Computed values

PBE0-D3(BJ)//ωB97X-D3(BJ) gives gas-phase Zr(O)H fragmenting into ZrO and atomic hydrogen (remark: not checked against measurements; a ground state's spin is unsure) a bond dissociation energy at 0 K of 2.76 eV. RPBE//r²SCAN+rVV10 predicts that an inhibitor layer of methoxytrimethylsilane (bound by SiMe3(OMe) → SiC4H11O* + ½ H2) on clean Cu(111) (A = 1.48 nm² per cell) (remark: r2SCAN+rVV10 missed its lab check on layers' densities and losses; the full layer is bonded otherwise than a lone molecule; the full layer is unfavourable at 200 °C and 100 Pa; this layer may not form) has a differential reaction energy per molecule between coverages of 2 and 2.7 nm⁻² of 2.03 eV and a differential reaction energy per molecule between coverages of 2.7 and 3.4 nm⁻² of 3.79 eV. LAK on r²SCAN geometries gives an O atom (bonded to 2 In, 1 Ga and 1 Zn; 3.70 Å from the defect) at interstitial H (charge +1; as a hydroxyl; nearest metals Zn at 2.5 Å, Zn at 2.5 Å, In at 2.6 Å, In at 2.8 Å and In at 3.1 Å) in InGaZnO₄ in the amorphous state (remark: such values missed their lab check; a learned potential made the glass; includes a lasting rearrangement of the glass) a C_Q(¹⁷O) of 1.74 MHz. DFT (r2SCAN) gives Ta (space group Im-3m) (in compression along [111], other stresses relaxed) an ε_trans (⊥ load, ⊥ [11̄0]) at ε_axial = −0.8% of 0.3 %, an ε_trans (⊥ load, ⊥ [11̄0]) at ε_axial = −2% of 0.7 %, an ε_trans (⊥ load, ⊥ [11̄0]) at ε_axial = −4% of 1.5 %, an ε_trans (⊥ load, ⊥ [11̄0]) at ε_axial = −6% of 2.5 % and an ε_trans (⊥ load, ⊥ [11̄0]) at ε_axial = −8% of 3.3 %. r²SCAN on r²SCAN+rVV10 geometries predicts that a C atom (bonded to 3 H and N; C-N 1.50 Å) of intact adsorbed Hf(NEtMe)4 on dried amorphous SiO₂ surface with strained, exposed Si and a free OH density of 1.4 nm⁻² (adsorbate coverage of 0.69 per nm²) (remark: one small patch, and a learned potential made the glass; the surface is metastable, as it has a lower form; at best metastable, as a reacted form is lower) has a C Bader charge (ground state) of 0.21 e, a net Bader charge of the core-ionized carbon atom, core-hole charge included of -0.83 e and a screening electrons gained by the adsorbate with the core hole (Bader count, which overstates charge transfer) of 0.11. DFT (PBEsol) gives tetragonal (P42/nmc) Hf0.5Zr0.5O2 with Ga on 12.5% of the cation sites and compensating vacancies on 3.12% of the O sites (clamped to the polar phase's (111) plane at +2% biaxial strain, in its own lowest orientation, one quasi-random Hf14Zr14Ga4O62 cell) (remark: not checked against measurements; the tetragonal cell is distorted, and is tetragonal only on average) an ε_∞ (mean) of 5.14. RPBE//r²SCAN+rVV10 gives the etch step COF2(g) → COF (on 1 O and 1 Ti) + F (on 1 Ti) (COF2 breaking its C-F bond) on pristine (101) facet of anatase TiO₂ (simulation cell of 1.16 nm²) (remark: not checked against measurements; the path starts from an adduct; the saddle covers only a later part of the step; the saddle covers only part of the step) a reverse barrier of 1.44 eV. optB88-vdW//rev-vdW-DF2 predicts that Al(CH₃)/Mo(110) (in-plane cell area 1.12 nm²) (remark: not checked against measurements) has an adlayer formation energy per adsorbate at 0.9/nm², with bulk Al, gaseous CH₄ and gaseous H₂ as reference states of -0.73 eV, an adlayer formation energy per adsorbate at 3.6/nm², with bulk Al, gaseous CH₄ and gaseous H₂ as reference states of -0.92 eV, an adlayer formation energy per adsorbate at 7.1/nm², with bulk Al, gaseous CH₄ and gaseous H₂ as reference states of -0.95 eV, an adlayer formation energy per adsorbate at 8.9/nm², with bulk Al, gaseous CH₄ and gaseous H₂ as reference states of -0.91 eV, an adlayer formation energy per adsorbate at 9.8/nm², with bulk Al, gaseous CH₄ and gaseous H₂ as reference states of -0.75 eV and an adlayer formation energy per adsorbate at 10.7/nm², with bulk Al, gaseous CH₄ and gaseous H₂ as reference states of -0.64 eV. r²SCAN on r²SCAN+rVV10 geometries gives a surface O atom (bonded to 3 Hf, and to Si of the adsorbate; 1.1 Å below the adsorbate-free surface's top heavy atom) beside intact adsorbed SiH3(NiPr2) on hydroxylated (1̄11) surface of monoclinic HfO₂ with 2.3 terminal and 2.3 bridging OH groups per nm² (adsorbate coverage of 0.76 per nm²) an O Bader charge (ground state) of -1.51 e and a net Bader charge of the core-ionized oxygen atom, core-hole charge included of -0.92 e. PBE0-D4//rev-vdW-DF2 predicts that the sublimation 1/2 Cu2(C11H23N2O)2(s) → CuC11H23N2O(g) (C11H23N2O has SMILES CC(C)N=C([N-]C(C)C)OC(C)(C)C) (molecular crystal, orthorhombic, Pbca, Z = 4) (remark: the same calculation in rev-vdW-DF2 missed its lab check on differences between like compounds) has an energy of sublimation in the static-lattice approximation of 290.2 kJ mol⁻¹ and a molar sublimation enthalpy Δ_subH_m(298 K) of 283.1 kJ mol⁻¹. DFT (r2SCAN) predicts that an O atom (bonded to 2 Ga and 2 Zn; 3.99 Å from the defect) at interstitial H (charge -1; as a hydroxyl; nearest metals Ga at 2.4 Å, Zn at 2.5 Å, Zn at 2.5 Å, Zn at 2.6 Å and Zn at 3.0 Å) in amorphous GaZnO_x (Ga/Zn = 1/5) (remark: not checked against measurements; a learned potential made the glass; it may ionize in a larger cell; metals trap two of the electrons, and in HSE06 such forms are almost never as stable as charge +1; includes a lasting rearrangement of the glass; without the cell's charged background, about 0.2 eV higher per unit of positive charge; with the core hole its sign may differ) has an O 1s binding energy shift without final-state effects, relative to the O average in the defect-free film of 0.48 eV and an initial-state chemical shift of the O 1s XPS binding energy from the same atom's defect-free value of -0.24 eV. DFT (PBEsol) gives w-ZnO with Li at 8.33% of the metal sites and charge-balancing vacancies at 4.17% of the O sites (σ = 0, single SQS configuration, Zn₄₄Li₄O₄₆) (remark: not checked against measurements) a piezoelectric coupling coefficient k_t^2 of 8.3 %.